Calculated properties

The (010) surface of SrZrO3 (Pnma) was studied in r2SCAN, where its E_surf equals 1.25 J/m^2.
Within r2SCAN+rVV10, AgPbBiSe3 (silver lead bismuth selenide) (Imm2) is found to have a net magnetization of 0.00 μB/atom.
Within Boltzmann equation in r2SCAN, ferroelectric lithium niobate is found to have a wave-like tunneling fraction of the lattice thermal conductivity at room temperature from the Boltzmann transport equation with r2SCAN of 10.00 %, a lattice thermal conductivity anisotropy ratio κ_max/κ_min at room temperature (BTE, r2SCAN) of 1.34, a r2SCAN BTE phonon thermal conductivity κ_ph in the direction of poorest heat conduction at room temperature of 4.12 W/m·K, a mean fractional phonon linewidth at room temperature from r²SCAN Boltzmann transport calculations of 3.00 % and an orientationally averaged κ_lat at room temperature from r2SCAN of 4.6 W/m·K. Experimentally, it has a thermal conductivity of 4.6 W/(m K).
NbGaSi (niobium gallium silicide) (Fdd2) was studied in Meep, on r2SCAN+D4, where its extinction ratio of the wire grid at 365 nm equals 34.5 dB and its TM transmittance of the wire-grid polarizer at 365 nm equals 63 %.
The (110) surface of Sc4TiO8 (scandium titanium oxide) (Cm) was studied in r2SCAN, where its E_surf equals 0.89 J/m^2.
InV7O18 (indium vanadium oxide) (P1) was studied in r2SCAN+U (remark: the magnetic order is undecided), where its maximum on-site magnetic moment equals 1.42 μ_B, its saturation magnetic polarisation J_s equals 0.04 T and its energy gain of the FM state over the most stable alternative spin configuration equals 0.0 meV per magnetic atom.
CaSiTeO6 (P312) was studied in r2SCAN, where its calculated direct band gap equals 4.61 eV.
chalcopyrite cadmium silicon arsenide (I-42d) was studied in HSEsol, where its calculated energy gap equals 1.54 eV. When it is measured, the band gap is 1.55 eV (chalcopyrite).
Within r2SCAN, BeAl2SiN4 (Pc) is found to have an atomic volume of 9.3 Å3/atom.
Within r2SCAN, Mn2Ni8Ga4AlSi (R-3m) is found to have an atomic volume of 11.8 Å3/atom.
Sc2TaN3 (C2/m) was studied in r2SCAN, where its atomic volume equals 10.9 Å3/atom.
Within a calculation of effective masses (r2SCAN on HSE06's structure, without spin-orbit coupling), NaBi4Mg2O4F9 (Cc) is found to have an energy separation between the CBM and the opposite-spin conduction band edge of 0.00 eV, an energy separation to the next conduction band at the CBM of 0.19 eV, a minimum splitting between the top two valence bands near the VBM of 0.17 eV, a lowest hole effective mass in any crystal direction of 5.70 m0, an abs(E_v↑ − E_v↓) of 0.00 eV and an energy separation to the next band at the valence band maximum of 0.18 eV.
Within r2SCAN, Cu3ZnS4 (P-43m) is found to have an E_f of -0.42 eV/atom.
The (112) surface of Ta3W4GeSi13 (I4mm) was studied in r2SCAN+rVV10, where its E_surf equals 2.68 J/m^2.
Within r2SCAN, of the electrons alone, at long wavelengths, Mg5Sn3(CN2)2N6 (R-3m) is found to have a birefringence of 0.017.
TmTh2Pt2AgSn3 (P3m1) was studied in HSEsol, where its atomic volume equals 24.9 Å3/atom.
Within HSEsol, Li2CuSb (F-43m) is found to have a calculated direct band gap of 1.93 eV, a ρ of 5.41 g cm⁻³ and a formation energy ΔE_cp relative to the most competing phases of -9 meV/atom.
Within r2SCAN, Ni2MnS3 (nickel manganese sulfide) (Imm2) is found to have a calculated energy gap of 0.00 eV.
SrOsO3 (Pnma) was studied in r2SCAN, where its net magnetization equals 0.40 μB/atom.
TlPaO3 (thallium protactinium oxide) (Pm-3m) was studied in HSE06, of the electrons alone, at long wavelengths, where its birefringence equals 0.000 and its refr. index equals 2.268.
Within r2SCAN+rVV10, Sr4PtBi2 intermetallic (I-42d) is found to have an atomic volume of 34.0 Å3/atom.
The (001) surface of Dy2Si2O7 (P-1) was studied in r2SCAN, where its E_surf equals 0.97 J/m^2.
La3Ti2Ge4N11 (P4) was studied in TASK, where its calculated min. direct gap minus E_g (TASK mGGA) equals 0.13 eV.
La2O3 (R-3c) was studied in HSE06, where its net magnetization equals 0.00 μB/atom.